First-principles data

r²SCAN run on cubic Ni6La6P17(100) (I-43m), terminated by 4 P, with LaP2 beneath and, on the other side, terminated by 2 P, with La4Ni4P beneath finished: mean surface energy = 1.16 J/m², mean tensile surface stress averaged over directions = 1.3 N/m
r²SCAN run on hexagonal MnZr5Sb3 (P-62m), neutral vacancy on the manganese sublattice (V(Mn)), Mn-rich finished: formation energy = 0.24 eV
r2SCAN+rVV10 with HSE06 band edges run on tetragonal Sr4As2O (I4/mmm), vacancy on the arsenic sublattice (V(As)), in the growth that favours it most (remark: further charges may be stable) finished: formation energy with Fermi level at valence band top (charge +3) = -1.83 eV, formation energy with Fermi level at valence band top (charge +2) = -1.78 eV, formation energy with Fermi level at valence band top (charge +1) = -0.87 eV, formation energy with Fermi level at valence band top (charge 0) = 0.96 eV
r2SCAN+rVV10 with HSE06 band edges run on cubic Zn3CdTe4 (P-43m), neodymium-on-cadmium substitution (Nd(Cd)), in the growth that favours it most finished: formation energy with Fermi level at valence band top (charge +1) = 0.82 eV, formation energy with Fermi level at valence band top (charge -1) = 4.55 eV, formation energy with Fermi level at valence band top (charge -2) = 7.37 eV